DFT results

Compound & Method & Breaking C–C bond length in the transition state [Å] & Imaginary frequency of the transition state (magnitude, rigid slab) [cm⁻¹] & Transition-state net Bader charge of the adsorbate [e] & ZPE correction to E$_{a}$,fwd [eV] \\
\hline
the reaction CH2C(O)CHC(C)O* → CH2C(O)CHCO* + C* on Ru(10-11) & rev-vdW-DF2 & 1.94 & 455 & -1.37 & -0.08 \\